bulk crystalline NiCl$_{2}$ [R-3m], etch reaction NiCl2(s) + CH3CN(g) → NiCl2(CH3CN)(g) / r²SCAN+rVV10 / overall reaction energy per atom removed: 1.59 eV
fivefold-coordinated site on the α-AlF$_{3}$ (01$\bar{1}$2) surface, reaction Al* + 3 F* + 2 CH3SH(g) → Al vacancy + AlF(SCH3)2(g) + 2 HF(g) at a top Al atom (originally bonded to 5 F), periodic surface cell, 1.92 nm² in area / r²SCAN+rVV10 (remark: this method missed its lab check on which materials etch) / overall reaction energy per atom removed: 7.18 eV
LaF$_{3}$(0001), reaction La* + 3 F* + 2 THF(g) → La vacancy + LaF3(THF)2(g) at a top La atom (originally bonded to 9 F), periodic surface cell, 1.33 nm² in area / HSE06-D3(BJ)//r²SCAN+rVV10 (remark: not checked against measurements) / overall reaction energy per atom removed: 4.02 eV
bare (010) face of beta-phase Ga$_{2}$O$_{3}$, reaction Ga* + 3 HCl(g) + PMe3(g) → Ga vacancy holding 3 H + GaCl3(PMe3)(g) at a top Ga atom (originally bonded to 3 O), periodic surface cell, 1.37 nm² in area / ωB97M-V//r²SCAN+rVV10 (remark: not checked against measurements; the surface is metastable, as it has a lower form) / overall reaction energy per atom removed: -5.44 eV
bulk HfF4 [C2/c], etch reaction HfF4(s) + 2 PMe3(g) → HfF4(PMe3)2(g) / RPBE//r²SCAN+rVV10 (remark: only r2SCAN+rVV10 has a lab check's verdict) / overall reaction energy per atom removed: -0.27 eV
bulk In2O3 [Ia-3], etch reaction 1/2 In2O3(s) + 3 HCl(g) + PMe3(g) → InCl3(PMe3)(g) + 1.5 H2O(g) / ωB97M-V//r²SCAN+rVV10 (remark: only r2SCAN+rVV10 has a lab check's verdict; the last uptake includes an O atom's return to its site) / overall reaction energy per atom removed: -1.65 eV
bulk crystalline HfF$_{4}$ [C2/c], etch reaction HfF4(s) + 2 CH3COOH(g) → HfF2(CH3COO)2(g) + 2 HF(g) / HSE06-D3(BJ)//r²SCAN+rVV10 (remark: only r2SCAN+rVV10 has a lab check's verdict) / overall reaction energy per atom removed: 2.49 eV
bulk crystalline MgCl$_{2}$ [R-3m], etch reaction MgCl2(s) + 2 NH3(g) → Mg(NH2)2(g) + 2 HCl(g) / r²SCAN+rVV10 / overall reaction energy per atom removed: 5.80 eV
bulk crystalline YF$_{3}$ [Pnma], etch reaction YF3(s) + C2H6(g) → YF2(C2H5)(g) + HF(g) / r²SCAN+rVV10 / overall reaction energy per atom removed: 7.50 eV
bulk crystalline ZnF$_{2}$ [P42/mnm], etch reaction ZnF2(s) + HBr(g) → ZnFBr(g) + HF(g) / r²SCAN+rVV10 / overall reaction energy per atom removed: 2.01 eV
bare amorphous HfO2, reaction Hf* + 4 HCOOH(g) → Hf vacancy holding 4 H + Hf(HCOO)4(g) at a top Hf atom (originally bonded to 5 O), 1.19 nm² cell / r²SCAN+rVV10 (remark: this method missed its lab check on which materials etch; one patch of a glass that a learned potential made) / overall reaction energy per atom removed: -3.37 eV
β-phase ZrF$_{4}$(100) with a single added ZrF$_{4}$ unit, reaction Zr* + 4 F* + NH3(g) → ZrF4(NH3)(g) at the added Zr atom (originally bonded to 6 F), periodic surface cell, 1.54 nm² in area / rev-vdW-DF2//r²SCAN+rVV10 (remark: not checked against measurements) / overall reaction energy per atom removed: 0.40 eV
fluorinated bixbyite Y$_{2}$O$_{3}$(111), F areal density 3.1 × 10¹⁴ cm⁻², reaction Y* + 3 F* + 2 HCl(g) → Y vacancy + YFCl2(g) + 2 HF(g) at a top Y atom (originally bonded to 3 O and 3 F), periodic surface cell, 1.94 nm² in area / ωB97M-V//r²SCAN+rVV10 (remark: r2SCAN+rVV10 missed its lab check on which materials etch) / overall reaction energy per atom removed: 9.05 eV
MgF$_{2}$(110), reaction Mg* + 2 F* + 2 Ga(NMe2)3(g) → Mg vacancy + Mg(NMe2)2(g) + 2 GaF(NMe2)2(g) at a top Mg atom (originally bonded to 5 F), periodic surface cell, 1.58 nm² in area / RPBE//r²SCAN+rVV10 (remark: r2SCAN+rVV10 missed its lab check on which materials etch) / overall reaction energy per atom removed: 5.43 eV
bare wurtzite ZnO(10-10), reaction Zn* + 2 HCl(g) + 2 CO(g) → Zn vacancy holding 2 H + ZnCl2(CO)2(g) at a top Zn atom (originally bonded to 3 O), 1.34 nm² cell / rev-vdW-DF2//r²SCAN+rVV10 (remark: not checked against measurements) / overall reaction energy per atom removed: -1.56 eV
fluorinated α-Al2O3(0001), with 15.3 F per nm², reaction Al* + 3 F* + SiH4(g) → Al vacancy + AlHF2(g) + SiH3F(g) at a top Al atom (originally bonded to 3 O and 3 F), 1.37 nm² cell / HSE06-D3(BJ)//r²SCAN+rVV10 (remark: r2SCAN+rVV10 missed its lab check on which materials etch) / overall reaction energy per atom removed: 5.05 eV
bulk crystalline BaF$_{2}$ [Fm-3m], etch reaction BaF2(s) + 2 PEt3(g) → BaF2(PEt3)2(g) / RPBE//r²SCAN+rVV10 (remark: only r2SCAN+rVV10 has a lab check's verdict) / overall reaction energy per atom removed: 2.30 eV
uncovered monoclinic HfO$_{2}$ ($\bar{1}$11), reaction Hf* + 4 Hhfac(g) → Hf vacancy holding 4 H + Hf(hfac)4(g) at a top Hf atom (originally bonded to 6 O), periodic surface cell, 1.31 nm² in area / RPBE//r²SCAN+rVV10 (remark: r2SCAN+rVV10 missed its lab check on which materials etch) / overall reaction energy per atom removed: -1.43 eV
bulk CoCl2 [R-3m], etch reaction CoCl2(s) + H(Me2amd)(g) → CoCl(Me2amd)(g) + HCl(g) (Me2amd = N,N'-dimethylacetamidinate) / HSE06-D3(BJ)//r²SCAN+rVV10 (remark: only r2SCAN+rVV10 has a lab check's verdict) / overall reaction energy per atom removed: 2.47 eV
(100)-oriented δ-ZnCl$_{2}$ surface, reaction Zn* + 2 Cl* + HNMe2(g) → Zn vacancy + ZnCl(NMe2)(g) + HCl(g) at a top Zn atom (originally bonded to 4 Cl), periodic surface cell, 1.82 nm² in area / HSE06-D3(BJ)//r²SCAN+rVV10 (remark: r2SCAN+rVV10 missed its lab check on which materials etch) / overall reaction energy per atom removed: 3.92 eV
amorphous AlOF, reaction Al* + 3 F* + PMe3(g) → Al vacancy + AlF3(PMe3)(g) at a top Al atom (originally bonded to 4 F and 2 O), in a rebuilt form of the surface, 1.39 nm² cell / ωB97M-V//r²SCAN+rVV10 (remark: not checked against measurements; one site of one small amorphous model) / overall reaction energy per atom removed: 3.87 eV
bulk Ru [P63/mmc], etch reaction Ru(s) + 3 Hacac(g) → Ru(acac)3(g) + 1.5 H2(g) / rev-vdW-DF2//r²SCAN+rVV10 (remark: only r2SCAN+rVV10 has a lab check's verdict) / overall reaction energy per atom removed: 1.16 eV
bulk crystalline GaF$_{3}$ [R-3c], etch reaction GaF3(s) + HI(g) → GaF2I(g) + HF(g) / HSE06-D3(BJ)//r²SCAN+rVV10 (remark: only r2SCAN+rVV10 has a lab check's verdict) / overall reaction energy per atom removed: 1.81 eV
fluorinated anatase TiO$_{2}$(101) surface bearing 10.3 F per nm², reaction Ti* + 4 F* + 2 HCl(g) → Ti vacancy + TiF2Cl2(g) + 2 HF(g) at a top Ti atom (originally bonded to 4 O and 2 F), periodic surface cell, 1.16 nm² in area / RPBE//r²SCAN+rVV10 (remark: r2SCAN+rVV10 missed its lab check on which materials etch) / overall reaction energy per atom removed: 1.68 eV
bulk crystalline ScF$_{3}$ [Pm-3m], etch reaction ScF3(s) + 2 CH3OH(g) → ScF(OCH3)2(g) + 2 HF(g) / HSE06-D3(BJ)//r²SCAN+rVV10 (remark: only r2SCAN+rVV10 has a lab check's verdict) / overall reaction energy per atom removed: 4.66 eV
bulk crystalline LaCl$_{3}$ [P63/m], etch reaction LaCl3(s) + NH3(g) → LaCl3(NH3)(g) / ωB97M-V//r²SCAN+rVV10 (remark: only r2SCAN+rVV10 has a lab check's verdict) / overall reaction energy per atom removed: 2.50 eV
bulk crystalline CuCl$_{2}$ [C2/m], etch reaction CuCl2(s) + 2 H2(g) → CuH2(g) + 2 HCl(g) / rev-vdW-DF2//r²SCAN+rVV10 (remark: only r2SCAN+rVV10 has a lab check's verdict) / overall reaction energy per atom removed: 3.94 eV
SrF2(111), reaction Sr* + 2 F* + C2H6(g) → Sr vacancy + SrF(C2H5)(g) + HF(g) at a top Sr atom (originally bonded to 7 F), 1.29 nm² cell / ωB97M-V//r²SCAN+rVV10 (remark: r2SCAN+rVV10 missed its lab check on which materials etch) / overall reaction energy per atom removed: 9.75 eV
Mo(110) slab with an adatom, reaction Mo* + 3 Hhfac(g) → Mo(hfac)3(g) + 1.5 H2(g) at the added Mo atom (originally bonded to 4 Mo), periodic surface cell, 1.75 nm² in area / r²SCAN+rVV10 (remark: not checked against measurements) / overall reaction energy per atom removed: -2.31 eV
CuO(111) at zero adsorbate coverage, reaction Cu* + 2 Hacac(g) → Cu vacancy holding 2 H + Cu(acac)2(g) at a top Cu atom (originally bonded to 3 O), periodic surface cell, 1.39 nm² in area / r²SCAN+rVV10 (remark: this method missed its lab check on which materials etch; another spin state is close in energy; r2SCAN+rVV10 distorts this crystal's cell) / overall reaction energy per atom removed: -0.68 eV